DFT results

- monoclinic Bi3SbSe2Te4 [Pm]: BLYP+D3 (remark: doubtful: it includes the strain energy of another functional's geometry) mixing enthalpy with respect to R-3m Sb2SeTe2 and R-3m Bi2SeTe2 0.794 meV atom⁻¹